Formula, Space group, Functional, Result
HfTi5Te18, P1, rVV10, mean distance from Ti to its 8 nearest neighbours 2.966 Å
Mg3Ta2TiOs6, Cmmm, r²SCAN, mean distance from Ti to its 8 nearest neighbours 2.676 Å
Mg3TaTi2Os6, Cmmm, r²SCAN, mean distance from Ti to its 8 nearest neighbours 2.655 Å
TiAlMo12, P2/m, r²SCAN, mean distance from Ti to its 8 nearest neighbours 2.737 Å; mean distance from Al to its 8 nearest neighbours 2.758 Å
TiV4Mo, Cmmm, r²SCAN, mean distance from Ti to its 8 nearest neighbours 2.715 Å